Simulation summary

Ba3 Nb2 O9 Sc1 (P-3m1, no. 164)
functional: GGA-PBEsol
average DOS within approximately ±0.4 eV of the Fermi level: 0.204 states/eV per atom

LiGaMn2O6 (R3), N substituting for O (site 1 of 2), 16.7% N
functional: r²SCAN
remark: doubtful
total spin magnetic moment of the cell: 5 μ_B
maximum local spin moment: 2.628 μ_B

Mo1 Ni2 Ru2 (I4mm, no. 107)
functional: HSE
computed bandgap: 0.00 eV

Sn4TeSe3 (Pm-3m)
functional: HISS
atomic volume: 28.3 Å³/atom

Ga1 In2 N8 Sc5 (Cm, no. 8)
functional: HSE
computed widest band gap in the vicinity of the Fermi level: 2.358 eV
computed E_gap (HOMO-LUMO): 2.358 eV

Al3 Cu1 Ru2(010) (Cmmm, no. 65), film thickness 12.5 Å
functional: GGA-PBEsol
computed bandgap: 0.00 eV

O12 Sr1 W4 (Im-3m, no. 229), neutral H interstitial, 34-site supercell
functional: vdW-DF2
remark: doubtful: the cell's symmetry or starting geometry may have kept it from a lower structure
average DOS within approximately ±0.4 eV of the Fermi level: 0.210 states/eV per atom

Ca2Ni3GaSi4 (C222), Pd substituting for Ni (4-fold site), 1 in 9
functional: GGA-PBEsol
remark: doubtful: it relaxed to a cell whose proportions differ from the given one's by over 8%
average DOS within approximately ±0.4 eV of the Fermi level: 0.382 states/eV per atom